Simulation summary

Formula, Space group, Functional, Result
Sr3Ag3Zn, C2/m, DFT (r2SCAN), heat of formation -0.28 eV/atom
MnMgLa2Sr2O8, C2/m, r2SCAN+U, mean Bader charge on strontium atoms 1.59 e; mean Bader charge on lanthanum atoms 2.09 e; mean Bader charge on magnesium atoms 1.74 e; mean Bader charge on manganese atoms 1.99 e; mean Bader charge on oxygen atoms -1.39 e
Ag6Se2S, P4_2/mnm, DFT (r2SCAN), "electron effective mass m_n* (density of states) 0.21 m_0; N_c at 300 K 2.4e+18 cm⁻³; energy distance from the lowest conduction band to the next 0.53 eV; effective mass of a hole (m*_h) 0.52 m_0; m*_DOS,h 1.4 m_0; VB effective density of states at 300 K 4.1e+19 cm⁻³"
barium phosphide BaP2, P2_1/c, r2SCAN+rVV10, stiffness coefficient c44 19.1 GPa; stiffness coefficient c55 24.3 GPa; stiffness coefficient c66 27.7 GPa; stiffness coefficient c15 4.7 GPa; stiffness coefficient c25 -1.0 GPa; stiffness coefficient c35 -7.9 GPa
manganese titanium sulfide MnTi3S6, R-3, DFT (r2SCAN), manganese 3d occupation number per atom 5.3; Mn 3d-band center vs. E_F (occupied states) -3.44 eV; titanium 3d occupation number per atom 2.7; Ti 3d-band center vs. E_F (occupied states) -3.34 eV; sulfur 3p occupation number per atom 4.7; S 3p-band center vs. E_F (occupied states) -3.94 eV
W-Mo-Rh compound WMo5Rh6, Cmmm, DFT (r2SCAN), bare intraband plasma frequency ħω_p 7.13 eV; unscreened plasma energy (minimum over polarisation directions) 6.82 eV; lowest bulk plasmon energy 10.03 eV; plasmonic quality factor −ε_1/ε_2 at 633 nm 0.10; solar absorptivity of the opaque material 32 %; visible light transmittance of a 10 nm film 9 %
YGeSe, I4/mmm, DFT (r2SCAN), CIE 1976 lightness 72; CIE 1976 a* coordinate 5; yellowness (b*) 13; chroma (C*_ab) 14
Pd-Cu-Au compound Pd3Cu3Au2, Pmmm, DFT (r2SCAN), "mean ε2 over 800–2500 nm (interband only, no Drude term) 24"
BaAu3As, I4mm, DFT (r2SCAN), barium 5p occupation number per atom 6.0; Ba 5p-band center vs. E_F (occupied states) -13.78 eV; gold 5d occupation number per atom 9.7; Au 5d-band center vs. E_F (occupied states) -4.51 eV; arsenic 4s occupation number per atom 1.8; As 4s-band center vs. E_F (occupied states) -11.30 eV
Sr-Zn-In compound SrZn2In, Pmma, DFT (r2SCAN), "spectral width of the hyperbolic regime 0.00 eV; mean ε2 over 800–2500 nm (interband only, no Drude term) 23"
potassium lithium rhodium chloride K2LiRhCl6, P-3m1, r2SCAN+rVV10 shifted to the HSE06 gap, n_∞ 1.83; ε_inf 3.33; index of refraction at 589 nm 1.87; Δn (long-wavelength limit) 0.002; birefringence at 589 nm 0.000; Abbe value 23
Sr-La-Zn compound SrLaZn10, Pmmm, DFT (r2SCAN), plasma energy 4.65 eV; root mean square (RMS) electron velocity on the Fermi surface 6.68 ×10⁵ m/s; λ × ρ_0 16.5 ×10⁻¹⁶ Ω m²; lowest plasma frequency ω_p 3.89 eV; max. plasma freq. 5.55 eV; ρλ along the most favorable axis 12.6 ×10⁻¹⁶ Ω m²
manganese aluminum boride MnAlB, C2/m, DFT (r2SCAN), incompressibility 145 GPa
rubidium magnesium oxide Rb2Mg2O3, P2_1/c, DFT (r2SCAN), electron effective mass at 8° from [10−1] 0.34 m_0; effective electron mass in the b direction 0.35 m_0; electron effective mass at 2° from [101] 0.41 m_0
Zr-Ir-Cu-Al compound Zr3Ir2CuAl3, P-62m, DFT (r2SCAN), ε_1 at 633 nm 0.74; absorptive part ε_2 of the complex permittivity for 633 nm light 25
sodium thallium manganese bromide NaTl2MnBr5, Cmc2_1, r2SCAN+U+rVV10, max. atomic-sphere spin moment m_s 4.58 Bohr magnetons; average spin splitting within 1 eV below the valence band maximum 0.007 eV; average spin splitting within 1 eV above the conduction band minimum 0.011 eV; energy of the lowest competing magnetic order relative to the lowest altermagnetic order -0.1 meV per magnetic atom